First-principles data

triclinic SnZrZn4SiGeN8 [#1]
functional: GLLB-SC
mean electron effective mass: 0.28 m_e

orthorhombic strontium calcium zinc nitride SrCaZnN2 [#63]
functional: optB88-vdW
mean electron effective mass: 0.34 m_e